Simulation summary

Br-transfer step from adsorbed MoBr2 to the Mo(111) surface, MoBr2* → MoBr* + Br* by optB88-vdW//rev-vdW-DF2 (remark: this method puts whole depositions too far uphill) -> reaction energy (each species adsorbed separately) -0.14 eV
4H-carborundum (space group P63mc), La replacing Si, 4H polytype, quasi-cubic (k) Si site, charge -1, no free-carrier scattering, 1e20 defects/cm³, averaged over directions by HSE06 (partly with r²SCAN force constants) + T-matrix and Boltzmann transport (remark: the same calculation in r2SCAN missed its lab check on dopants that give free carriers; from a small supercell, whose images affect the defect strongly) -> lattice thermal conductivity at 300 K (with only the defect's mass change) 166 W/(m K)
methylated amorphous SiO2 as a model for SiOCH, with 2.8 Si–CH3 nm⁻² and 1.4 OH nm⁻², reaction O-H* + Ru(EtCp)2 → O-Ru(EtCp)* + EtCpH (Ru(EtCp)2 = bis(ethylcyclopentadienyl)ruthenium) at a full inhibitor layer of (diethylamino)trimethylsilane (bound by SiMe3(NEt2) + H* → SiC3H9* + C4H11N; 0.7 per nm²), 1.45 nm² cell, gas at 10 Pa by transition-state theory on HSE06-D3(BJ)//r²SCAN+rVV10 (remark: not checked against measurements; one patch of a glass that a learned potential made; the slab may have a lower form; with estimated vibrations) -> log10 of the net rate per site in s⁻¹, ignoring competing reactions (150 °C) -23.8, log10 of the net rate per site in s⁻¹, ignoring competing reactions (250 °C) -19.2, log10 of the net rate per site in s⁻¹, ignoring competing reactions (350 °C) -16.2
V_Si near the SiO2/Si(001) interface, model 3, 8.8 Å into the Si from interface 2, at a site bonded to 4 Si, Fermi level at the VBM of Si, against Si by DFT (r2SCAN) (remark: one site in one model; not checked against measurements) -> formation energy (charge +2) 4.20 eV, formation energy (charge +1) 3.88 eV, formation energy (charge 0) 3.82 eV
H-transfer step from adsorbed CH3C(CH)C(CH2)(CH3)O to the Ru(0001) surface, CH3C(CH)C(CH2)(CH3)O* → CH3C(C)C(CH2)(CH3)O* + H* by rev-vdW-DF2 (remark: this method missed its lab check) -> activation barrier from the adsorbed reactant 0.10 eV
gaseous PN, name: phosphorus mononitride by binary-encounter-Bethe (BEB) theory on Hartree-Fock orbitals with an ωB97M-V threshold (remark: not checked against measurements) -> peak total electron-impact ionization cross section 4.84 Å², electron energy at the peak of the ionization cross section 70 eV
amorphous Al2O3 with 7.2×10¹⁴ OH/cm², reaction O-H* + Ru(tmm)(CO)3 → O-Ru(CO)3(tmm·H)* (Ru(tmm)(CO)3 = tricarbonyl(trimethylenemethane)ruthenium) at a full inhibitor layer of ethanol (bound by EtOH + OH* → C2H5O* + H2O; 5.4 per nm²), 1.11 nm² cell, gas at 10 Pa by transition-state theory on rev-vdW-DF2//r²SCAN+rVV10 (remark: not checked against measurements; from a constrained structure, not a true saddle; one patch of a glass that a learned potential made; the slab has a lower form; with estimated vibrations) -> log10 of the rate constant of the reaction from the adsorbed state in s⁻¹ (250 °C) -32.8
amorphous InGaZnO4 (a-InGaZnO4), 11 O atoms (those within 4 Å of the defect) at an O vacancy (charge +2; the missing O was bonded to 2 Ga and 1 Zn; nearest metals Ga at 2.3 Å, Zn at 2.4 Å, Ga at 2.4 Å, Ga at 3.1 Å and In at 3.5 Å) by DFT (r2SCAN) (remark: not checked against measurements; a learned potential made the glass; without the cell's charged background, about 0.2 eV higher per unit of positive charge) -> mean initial-state O 1s binding-energy shift (relative to the same atoms without the defect) 0.29 eV
the reaction SiClI2* → SiClI* + I* on Si-terminated tetragonal WSi2(112) by harmonic transition-state theory on optB88-vdW//rev-vdW-DF2 (remark: the same calculation in rev-vdW-DF2 missed its lab check on barriers) -> log10 of the forward rate constant in s⁻¹ (200 °C) 11.1, log10 of the forward rate constant in s⁻¹ (300 °C) 11.3, log10 of the forward rate constant in s⁻¹ (400 °C) 11.5, log10 of the backward rate constant in s⁻¹ (300 °C, per site at unit coverages) 7.5
zinc-blende SiGe, Ge interstitial, an ordered alloy, charge +1, spin 1/2, about Cs symmetry, nucleus: Ge with 4 Ge at 2.44 to 2.60 Å and 1 Si at 2.47 Å, part of the defect, 2.47 Å from the atom with the most spin by r²SCAN on HSE06 geometries (remark: this charge is never the stable one; the isotropic part lacks core polarization) -> isotropic ⁷³Ge hyperfine coupling a -36.0 MHz, axial ⁷³Ge hyperfine coupling b (A∥ = a + 2b) -1.41 MHz
single Al adatom on monolayer MoS2 under 1.5% of biaxial tension by transition-state theory on HSE06//r²SCAN+rVV10 with r²SCAN+rVV10's prefactor (remark: the same calculation in r2SCAN+rVV10 missed its lab check on barriers; the program warned about an electronic state; may depend on the cell and k-mesh) -> rate per path of hopping in the easiest direction (25 °C) 2.7e+08 s⁻¹, rate per path of hopping in the easiest direction (100 °C) 1.9e+09 s⁻¹, rate per path of hopping in the easiest direction (250 °C) 1.8e+10 s⁻¹, rate per path of hopping in the easiest direction (400 °C) 6e+10 s⁻¹
the aqueous cleavage of the Si-N bond of Si(OSiH3)(NH2)2-NHSiH3 (a cluster model of silicon oxynitride) by F⁻, 3 further explicit waters, etchant at 1 mol/L, associative path by LC-ωPBE-D3(BJ)/SMD//B3LYP-D4 (remark: this method missed its lab check) -> Gibbs energy of the reactant complex relative to the separated reactants (25 °C) 28.7 kJ/mol, Gibbs energy of the first transition state relative to the separated reactants (Si-F forms, 25 °C) 56.7 kJ/mol, Gibbs energy of the first intermediate relative to the separated reactants (adduct, 25 °C) 32.7 kJ/mol, Gibbs energy of the second intermediate relative to the separated reactants (adduct, 25 °C) 74.8 kJ/mol, Gibbs energy of the third transition state relative to the separated reactants (Si-N breaks, 25 °C) 85.3 kJ/mol, Gibbs energy of the product complex relative to the separated reactants (25 °C) 20.3 kJ/mol
dinickel silicide (space group Pnma), F bound to the Ni vacancy, the lowest of the inequivalent Ni sites, F next to 1 Si, including the vacancy's formation, F taken from F2 gas, removed Ni referred to the pure element by PBEsol on rescaled r²SCAN geometries (remark: not checked against measurements) -> solution energy (without zero-point energy) 0.51 eV, solution energy (with zero-point energy from r2SCAN) 0.53 eV
Cu at an Ru site in a-Ru50Ta50, mean over sites by RPBE on r²SCAN geometries (remark: not checked against measurements; a learned potential made the glass; only 2 sites gave a value; sites were chosen for an easy hop of the host's atom) -> binding energy to a neighbouring Ru vacancy (positive if they attract) -0.12 eV, barrier to hop into a neighbouring Ru vacancy 0.53 eV
(0001) face of bare cobalt, ordered monolayer of the thiol C4H10S (R-SH → RS* + ½ H2, R = butyl), 4.76 molecules per nm², 1 per cell by BEEF-vdW on rev-vdW-DF2 geometries (remark: this kind of calculation missed its lab check; such changes were mostly too negative) -> change in work function on coating -1.71 eV
a-Ga-Zn-O (cation ratio Ga:Zn = 5:1), O atom (bonded to 2 Ga and 2 Zn; to 2 Ga and 1 Zn without the defect; 3.34 Å from the defect) at interstitial H (charge +1; as a hydroxyl; nearest metals Zn at 2.4 Å, Ga at 2.6 Å, Ga at 2.6 Å, Zn at 2.8 Å and Zn at 2.8 Å) by LAK on r²SCAN geometries (remark: such values missed their lab check; a learned potential made the glass) -> quadrupole coupling C_Q of ¹⁷O -1.66 MHz
monoclinic zirconium oxide (space group P21/c), As replacing Zr, charge -1, atom: O with 3 Zr at 2.09 to 2.15 Å and 1 As at 2.64 Å, 2.6 Å from the defect by DFT (r2SCAN) -> Bader charge of O (ground state) -1.30 e, change in the Bader charge of O (from the perfect crystal) 0.06 e
gas-phase reaction TiCp(NMe2)3 + NH3 → Ti(NH2)(NMe2)3 + CpH by transition-state theory on r²SCAN-D4//PBE0-D3(BJ) (remark: not checked against measurements; the barrier from the reactants' complex may be much higher) -> log10 of the rate per molecule in s⁻¹ under 100 Pa of the co-reactant (200 °C) -7.4, log10 of the rate per molecule in s⁻¹ under 100 Pa of the co-reactant (300 °C) -5.7, log10 of the rate per molecule in s⁻¹ under 100 Pa of the co-reactant (400 °C) -4.4
H-transfer step from adsorbed CH3CH(CH2)NC to the Ni(111) surface, CH3CH(CH2)NC* → CH3C(CH2)NC* + H* by optB88-vdW//rev-vdW-DF2 (remark: the same calculation in rev-vdW-DF2 missed its lab check) -> activation barrier from the adsorbed reactant 0.71 eV
isolated neutral Ca–Ru diatomic system, lowest electronic state found, the interaction energy over the bare nuclei's repulsion by scalar-relativistic r²SCAN (remark: not checked against measurements) -> screening function (2 Å apart) -0.000222
amorphous carbon-doped silicon oxide (SiCOH) with a methyl/Si molar ratio of one third (represented by Si30C10O55H30), one HF molecule, at one cell's bottleneck, centred 2.5 Å from the nearest atom of the undisturbed glass, closest contact H to O 2.26 Å by transition-state theory on r²SCAN+rVV10 (remark: not checked against measurements; the glass is a bond-switching model; a lower path may be missing; uncertain by an order of magnitude or more; a real film may be far more permeable) -> log10 of the permeability in mol/(m s Pa) (that cell's, dilute gas, 200 °C) -10.8, log10 of the permeability in mol/(m s Pa) (that cell's, dilute gas, 400 °C) -11.5
monoclinic HfO2 (space group P21/c), C on O's site next to interstitial H, on the O site with 4 Hf neighbours at a mean 2.20 Å, net spin 1 μB at charge -2 and 0 μB at charge -3 by r²SCAN + one-dimensional multiphonon theory with HSE06 coupling (remark: one charge is never the lowest (negative U); the pair isn't bound at some charges; such values missed their lab check badly, and real capture can be far faster) -> direct multiphonon capture cross-section at 300 K (electron capture at charge -2) 5.2e-23 cm²
transition-state structure for vapor-phase formation of Si(OH)(CH3)3 and SiCl(OSiH3)3 from SiCl(CH3)3 and Si(OH)(OSiH3)3, singlet path; second reactant: a molecular model of a lone silanol; surface modeled: silica by ωB97X-D3(BJ) -> Si-Cl distance (forming bond) 2.96 Å, Si-Cl Mayer bond order (forming bond) 0.14
RhCp(CO) adsorbed on Rh(211) by r²SCAN+rVV10//rev-vdW-DF2 (remark: the same calculation in rev-vdW-DF2 missed its lab check; some starts fell apart, so it may be short-lived; the slab's lower magnetic state isn't used) -> formation energy (against Rh(s), CH4(g), H2O(g) and H2(g)) 5.03 eV
the gas-phase oxidative addition Ir(acac)(cod) + SiH4 → IrH(SiH3)(acac)(cod), acac: acetylacetonate, cod: 1,5-cyclooctadiene by transition-state theory with Eckart tunneling on ωB97M-V//ωB97X-D3(BJ) (remark: this method missed its lab check on rates; may be far slower at low pressure) -> log10 of the rate constant in cm³ molecule⁻¹ s⁻¹ (100 °C, high-pressure limit) -17.7, log10 of the rate constant in cm³ molecule⁻¹ s⁻¹ (200 °C, high-pressure limit) -16.9, log10 of the rate constant in cm³ molecule⁻¹ s⁻¹ (300 °C, high-pressure limit) -16.3, log10 of the rate constant in cm³ molecule⁻¹ s⁻¹ (400 °C, high-pressure limit) -15.9
polar orthorhombic ZrO2 (space group 29) with a cation-site Ce fraction of 6.25%, (111) film at 0% biaxial strain, one quasi-random Zr30Ce2O64 cell by DFT (PBEsol) (remark: not checked against measurements) -> lattice constant a 5.270 Å, lattice constant b 5.081 Å, lattice constant c 5.102 Å
amorphous In-Ga-Zn oxide (In:Ga:Zn = 1:2:1), O atom (bonded to 1 In and 3 Zn; 2.96 Å from the defect) at interstitial H (charge -1; as a hydroxyl; nearest metals Ga at 2.4 Å, Zn at 2.5 Å, Zn at 2.5 Å, In at 2.6 Å and Ga at 2.8 Å) by DFT (r2SCAN) (remark: such values missed their lab check; a learned potential made the glass; metals trap two of the electrons, and in HSE06 such forms are almost never as stable as charge +1) -> quadrupole coupling C_Q of ¹⁷O 1.03 MHz, field-gradient asymmetry η 0.63
beryllium selenide (space group F-43m), extrinsic SF on (111), repeated every 48 Å by DFT (r2SCAN) (remark: not checked against measurements; a shift away from the gap comes only from the repetition) -> theoretical band gap narrowing -0.027 eV, valence band edge relative to the perfect crystal's 0.015 eV, conduction band edge relative to the perfect crystal's 0.042 eV
the gas-phase dissociative ionization e⁻ + SrCp2 → SrCp⁺ + Cp + 2 e⁻ by B2GP-PLYP-D3(BJ)//ωB97X-D3(BJ) (remark: not checked against measurements) -> thermochemical threshold energy at 0 K 8.82 eV
thermal ALD of Al3Ti on Al-terminated Al3Ti(110) from Ti(N(CH3)2)3Cp, then Al(CH3)3, doses: 10 Pa for 2 s then 100 Pa for 10 s, with 5 s purges by a mean-field microkinetic model on r²SCAN+rVV10//rev-vdW-DF2 (worse than guessing on published processes) (remark: this model missed its lab check; the model has no sink for the precursor's carbon, so any that stays limits growth; saturation is unsure, as dense layers rebuild the surface; the cycles deposit an excess of the co-reactant's metal, with solid AlN favoured; the co-reactant alone keeps depositing its own metal) -> net Al growth per cycle (400 °C) 42 atoms/nm², net Ti growth per cycle (400 °C) 0.012 atoms/nm²
a single Ru adatom on two layers of pseudomorphic Co on Cu(111) by RPBE (remark: not checked against measurements; the added element's arrangement is assumed) -> hopping diffusion barrier in the easiest direction 0.072 eV
beta-trisilicon tetranitride, pair made of a N vacancy and Ge replacing Si, charge -2, spin 1/2, on the N site with 3 Si at a mean 1.74 Å, about Cs symmetry, nucleus: N with 2 Si at 1.66 to 1.67 Å and 1 Ge at 2.15 Å, 2.15 Å from the atom with the most spin, mean of 2 alike by hybrid DFT (HSE06) -> net p spin on the atom (in its PAW sphere) 0.051 electrons